Calculated properties

Task: estimate the DFT (PBE) result for a (11-20)-oriented surface of 15R-ZnS (#160) (5.8 Å thick film).
Answer: ionization energy 6.15 eV
In the lab, ZnS (phase not stated) shows an ionisation energy of 7.5 eV (photothreshold).

Q: What does DFT (LDA) give for a freestanding sheet of ZrTiSe2Te2 (remark: doubtful)?
A: The work function is 5.34 eV.

Q: What does r2SCAN+rVV10 give for antimony replacing manganese (SbMn) in MnS (#166) (1 out of 14)?
A: The net spin moment of the cell is 4 μB and the largest spin moment on one atom is 4.281 μB.

Task: estimate the WC result for a neutral O vacancy (site 2 of 2) in HfZrTi2O8 (I-4) (24-atom cell, from the pure elements) (remark: doubtful: it includes the strain energy of another functional's geometry).
Answer: formation energy 5.84 eV

Task: estimate the DFT (PBEsol) result for CaPbZr2O6 (Pmm2).
Answer: mean electronic relative permittivity 5.175

Q: What does rVV10 give for a freestanding sheet of AuHO2 (#31) (2-layer-thick film)?
A: The cleavage energy is 0.45 J/m².

Q: What does hybrid DFT (HSE06) give for a freestanding sheet of ordered TiSe0.5S1.5?
A: The ionization energy is 6.86 eV.

Task: estimate the DFT (PBE) result for Na2RuO3 (C2/m).
Answer: formation energy -1.34 eV per atom

Task: estimate the optB88-vdW result for a neutral Ge-on-Sn antisite in SnGeSe2 (Pmc21) (32-atom cell, from the pure elements).
Answer: formation energy 0.33 eV

Q: What does DFT (PBEsol) give for SbVTe4 (Pmn21)?
A: The density of states within about 0.4 eV of the Fermi level is 0.697 states/eV per atom.

Q: What does revPBE give for tantalum replacing hafnium (TaHf) (site 1 of 2) in Hf3W3C5 (#8) (with 11.1% tantalum)?
A: The density of states within about 0.4 eV of the Fermi level is 0.357 states/eV per atom.

Task: estimate the HSE06@PBE result for a (11-20)-oriented surface of CaGaGeH (#156) (8.3 Å thick film).
Answer: electron affinity 3.23 eV